DFT results

Pb5SSe4 (space group C2/m) (biaxially strained by +2% in the (001) plane, cell otherwise fixed) was studied in HSE06, where its calculated direct band gap equals 0.944 eV, its strain energy equals 8.726 meV/atom and its mean biaxial stress (tension positive) equals 2.318 GPa.
Within HSE06, BaSrF2 (space group R-3m) (on the lattice of BaCaF2) is found to have a calculated bandgap of 0.00 eV.
Within MACE-MPA-0 (machine-learned potential), IrLiCsCl6 (space group P312) is found to have a compression modulus of 14 GPa.
Within MACE-MPA-0 (machine-learned potential), Ga7Cd (space group Fm-3m) is found to have an average volume per atom of 19.6 A^3/atom.